crystal	system	method	remark	result
NH2/NH-terminated β-Si3N4(0001) (6.0 NH2 nm⁻², 6.0 NH nm⁻²)	band of the antisymmetric C-H stretch of CH2 bonded to C and Ru (2 modes per cell) at the reacting site after the step Ru(dmbd)(CO)3 → Ru(dmbd)(CO)2* + CO (dmbd = 2,3-dimethylbutadiene), 1.5 nm² cell	r²SCAN+rVV10	the product may have lower forms	average interatomic distance in the bonds that stretch 1.087 Å; longitudinal Cartesian force constant between the bonded atoms 31.6 eV/Å²
hydroxylated α-cristobalite SiO2(101) (single silanols, 4.9 OH/nm²)	band of the O-H stretch of weakly hydrogen-bonded OH bonded to Si (one mode per cell) at the reacting site before the step O-HfBr3* + H2S → O-HfBr2(SH)* + HBr (earlier: HfBr4 binds at O-H and loses Br as HBr), 1.6 nm² cell	HSE06-D3(BJ)	-	average interatomic distance in the bonds that stretch 0.966 Å
otherwise H-covered Si(001)-2×1	band of the symmetric C-H stretch of CH3 bonded to Si (one mode per cell) at the reacting site after the step SiH3CH3(g) → SiH3* + CH3* (at the two atoms of one dimer (bare Si and bare Ge)), 2.4 nm² cell	DFT (PBEsol)	the product may have lower forms	average interatomic distance in the bonds that stretch 1.103 Å
bare (110)-oriented W	band of the symmetric W-O stretch of O bonded to Mo and three W (one mode per cell) at the reacting site after the step MoO2Cl* → MoO2* + Cl* (earlier: MoO2Cl2 dissociates at its bond to Cl), 1.1 nm² cell	DFT (PBEsol)	other bonds also changed, which the equation doesn't show; the product may have lower forms	average interatomic distance in the bonds that stretch 2.140 Å